First-principles data

At the DFT-r2SCAN level, PtLiSb [Pnma] shows a ρ of 9.61 g/cm³, an energy relative to competing phases of 39 meV atom⁻¹, an atomization energy per atom of 3.90 eV atom⁻¹ and an electronic DOS g(E_F) of 0.30 per eV per atom.
According to DFT-PBEsol, CoTiGe [P-62m] has a ρ of 7.49 g/cm³ and an electronic DOS g(E_F) of 0.76 per eV per atom.
At the r²SCAN+rVV10 level, MoO3·H2O [Ama2] shows a ρ of 3.56 g/cm³ and an atomization energy per atom of 4.79 eV atom⁻¹. Measurements on H2MoO4 (phase not stated) find a density of 3.112 g/cm³.
According to r²SCAN+rVV10, Cu3Li2Si [R-3m] has a ρ of 4.93 g/cm³, an energy relative to competing phases of 5 meV atom⁻¹, an atomization energy per atom of 3.59 eV atom⁻¹ and an electronic DOS g(E_F) of 0.36 per eV per atom.
According to DFT-r2SCAN, Al4Cr [Im-3m] (spin-restricted) has a ρ of 2.92 g/cm³ and an atomization energy per atom of 3.52 eV atom⁻¹.
At the DFT-r2SCAN level, PbIr2Li7 [Cmmm] shows a ρ of 6.65 g/cm³, an energy relative to competing phases of 98 meV atom⁻¹, an atomization energy per atom of 3.04 eV atom⁻¹ and an electronic DOS g(E_F) of 0.29 per eV per atom.
At the DFT-r2SCAN level, AgSiAsTe [Pca21] shows a ρ of 5.48 g/cm³, an energy relative to competing phases of 45 meV atom⁻¹ and an atomization energy per atom of 3.24 eV atom⁻¹.
According to r²SCAN+rVV10, Th2AlH5 [I4/mcm] has a ρ of 8.65 g/cm³, an energy relative to competing phases of 156 meV atom⁻¹, an atomization energy per atom of 3.92 eV atom⁻¹ and an electronic DOS g(E_F) of 0.11 per eV per atom.
At the DFT-r2SCAN level, Pt2LaB [P6222] shows a ρ of 12.63 g/cm³, an energy relative to competing phases of -14 meV atom⁻¹, an atomization energy per atom of 6.38 eV atom⁻¹ and an electronic DOS g(E_F) of 0.26 per eV per atom.
According to DFT-r2SCAN, HfSrLi2F8 [I-4] has a ρ of 4.94 g/cm³, an energy relative to competing phases of 5 meV atom⁻¹ and an atomization energy per atom of 5.38 eV atom⁻¹.
At the r²SCAN+rVV10 level, CsI3Br [P-6m2] shows a ρ of 4.47 g/cm³, an energy relative to competing phases of 109 meV atom⁻¹, an atomization energy per atom of 2.06 eV atom⁻¹ and an electronic DOS g(E_F) of 0.14 per eV per atom.
According to DFT-r2SCAN, NaBF4 [Pmn21] has a ρ of 2.57 g/cm³, an energy relative to competing phases of 8 meV atom⁻¹ and an atomization energy per atom of 4.97 eV atom⁻¹. When NaBF4 (orthorhombic, Cmcm) is measured, the density is 2.47 g/cm³ (293 K).
According to DFT-r2SCAN, Lu2CaC6 [I4/mmm] has a ρ of 6.34 g/cm³, an atomization energy per atom of 6.50 eV atom⁻¹ and an electronic DOS g(E_F) of 0.20 per eV per atom.
At the DFT-r2SCAN level, GaCuTi [P-6m2] shows a ρ of 6.97 g/cm³, an energy relative to competing phases of 8 meV atom⁻¹, an atomization energy per atom of 4.18 eV atom⁻¹ and an electronic DOS g(E_F) of 0.62 per eV per atom.
According to r²SCAN+rVV10, SrGeAs2 [I-42d] has a ρ of 4.89 g/cm³ and an atomization energy per atom of 3.70 eV atom⁻¹.
According to DFT-r2SCAN, Ni2SbTe2 [P63/mmc] has a ρ of 7.55 g/cm³, an atomization energy per atom of 3.55 eV atom⁻¹ and an electronic DOS g(E_F) of 0.44 per eV per atom.
According to r²SCAN+rVV10, CuNaP [P63/mmc] has a ρ of 3.56 g/cm³, an energy relative to competing phases of 106 meV atom⁻¹, an atomization energy per atom of 3.23 eV atom⁻¹ and an electronic DOS g(E_F) of 0.52 per eV per atom.
At the r²SCAN+rVV10 level, LaCa2P2 [P-3m1] shows a ρ of 2.92 g/cm³, an energy relative to competing phases of 90 meV atom⁻¹, an atomization energy per atom of 4.47 eV atom⁻¹ and an electronic DOS g(E_F) of 0.27 per eV per atom.
According to DFT-r2SCAN, CsWO3(OH) [P21] has a ρ of 5.81 g/cm³, an energy relative to competing phases of 93 meV atom⁻¹ and an atomization energy per atom of 5.20 eV atom⁻¹.
According to r²SCAN+rVV10, Pt3IrSrBa3 [P63/mmc] has a ρ of 9.10 g/cm³, an energy relative to competing phases of 51 meV atom⁻¹, an atomization energy per atom of 5.00 eV atom⁻¹ and an electronic DOS g(E_F) of 0.28 per eV per atom.
According to r²SCAN+D4, Ga4P3HS [Pmn21] has a ρ of 3.68 g/cm³ and an energy relative to competing phases of 39 meV atom⁻¹.
At the DFT-r2SCAN level, defect chalcopyrite Ga2HgSe4 shows a ρ of 5.95 g/cm³, an energy relative to competing phases of -31 meV atom⁻¹ and an atomization energy per atom of 2.93 eV atom⁻¹. In the lab, it shows a density of 6.18 g/cm³ (defect chalcopyrite).
According to DFT-r2SCAN, ScBH [R-3m] has a ρ of 3.34 g/cm³, an energy relative to competing phases of 56 meV atom⁻¹, an atomization energy per atom of 4.95 eV atom⁻¹ and an electronic DOS g(E_F) of 0.28 per eV per atom.
At the DFT-r2SCAN level, SrGa2 [P6/mmm] shows a ρ of 4.90 g/cm³, an energy relative to competing phases of -55 meV atom⁻¹, an atomization energy per atom of 3.09 eV atom⁻¹ and an electronic DOS g(E_F) of 0.39 per eV per atom.